BaFeC (P4/nmm)
functional: r2SCAN with spin–orbit coupling
magnetic anisotropy constant K: 0.56 MJ/m³
anisotropy energy E_ani: 0.21 meV per magnetic atom

Co2GaGe (P4/mmm)
functional: r2SCAN with spin–orbit coupling
magnetic anisotropy constant K: -0.15 MJ/m³
anisotropy energy E_ani: -0.022 meV per magnetic atom
spin-only saturation magnetization μ₀M_s: 0.36 T